Simulation summary

Crystal, Symmetry, Case, Method, Remark, Theoretical E_gap [eV], measured
Hf2H4SeS3, Cm, -, HSE06+D3(BJ), -, 1.59, -
TaScP2, R-3m, in the ScZrP2 lattice, hybrid DFT (HSE06), -, 0.00, -
NbWRuC3, Cm, -, HSEsol, -, 0.00, -
SnPb3S3Se, R3m, -, HISS, doubtful: the cell may not be fully relaxed, 0.68, -
PtHfS2Se2, Cm, -, HSE03, "doubtful: the cells may differ in a second way, such as a distortion that only some of them made, so their differences needn't come from the stated change", 0.97, -
Tl2MgSiSe4, I-42m, -, DFT (PBEsol), -, 0.47, -
Al2AsSb, Pmn2_1, -, AK13, -, 1.76, -
rhombohedral BTO, R3m, -, HISS, -, 4.68, BaTiO3 (P4mm): band gap 3.3 eV (n-type)
NbTe2Br2, P-1, +4.5% biaxial strain in the (001) plane, HSE06+D3(BJ), -, 1.12, -
Ba4S3Se, Pm-3m, on the lattice of Sr4S3Se, DFT (PBEsol), -, 1.44, -
In5P3AsSb, Cm, "biaxial ε∥ = +0.75%, (001) plane", hybrid DFT (HSE06), -, 0.58, -
ZrHf2N, Cmmm, -1.2% uniaxial deformation along [010], hybrid DFT (HSE06), -, 0.00, -
GaInCr2O8, Imm2, in the Mo2InGaO8 lattice, rVV10, -, 0.00, -
InSn3O, Pm-3m, "biaxial ε∥ = +1%, (001) plane", DFT (r2SCAN), -, 0.00, -
ceria (cerium dioxide), -, shear strain of +1.5% between the [001] and [110] directions, r²SCAN+D3(BJ), -, 2.22, unstrained CeO2 (Fm-3m): band gap 3.2 eV (bulk)
YZnSn2, P4/nmm, -0.5% biaxial strain in the (001) plane, hybrid DFT (HSE06), -, 0.00, -